Calculated properties

bare Si0.5Ge0.5(100), with buckled dimers (p(2×2)), Hf atom (bonded to 4 N, and to 2 Ge of the surface) of intact adsorbed Hf(NMe2)4, coverage 0.82 per nm² by r2SCAN+rVV10 (remark: one random arrangement of the alloy; a bond of the surface opens) => distance from Hf to its nearest bonded N neighbour 2.04 Å, max. Hf-N bond distance 2.36 Å, shortest adsorbate–surface Hf–Ge distance 2.98 Å, longest adsorbate–surface Hf–Ge bond 3.04 Å, height above the topmost non-hydrogen atom of the adsorbate-free surface 1.8 Å